Compound; Case; Theory; Remark; C_Q(⁷¹Ga) [MHz]; EFG asymmetry parameter η
amorphous InGaZnO₄ (a-InGaZnO₄); "Ga atom (bonded to 4 O; 2.71 Å from the defect) at interstitial H (charge -1; as a hydroxyl; nearest metals Ga at 2.5 Å, Ga at 2.7 Å, In at 2.8 Å, Ga at 3.2 Å and Zn at 3.2 Å)"; r2SCAN; "such values missed their lab check; a learned potential made the glass; it may ionize in a larger cell; metals trap two of the electrons, and in HSE06 such forms are almost never as stable as charge +1; includes a lasting rearrangement of the glass"; 12.6; 0.68